Computed values

Q: What does SevenNet-0 (machine-learned potential) give for As_Se in CuGePSe (R3m, #160) (1 in 13)?
A: The substitution energy is 0.7 eV.